First-principles data

PET-OMAD-S (machine-learned potential) gives Hf6WSi [No. 200] a volume of 19.4 Å³ per atom.